Computed values

According to r²SCAN, the Hf-V-W-Mn compound Hf2VWMn4 (R-3m) (on the lattice of Ti2VWMn4) has a density of states within about 0.2 eV of the Fermi level of 0.508 states/eV per atom.